We ran r2SCAN+rVV10 on the (11-20) surface plane of Zn4KP3 (space group R-3m, No. 166) (10.0-Å-thick slab) and found that its computed direct gap E_g,dir is 0.964 eV.

When the (010) surface plane of TlSrO2Br (space group P2_1/m, No. 11) (8.7-Å-thick slab) is calculated with HSE06, the computed direct gap E_g,dir is 3.510 eV.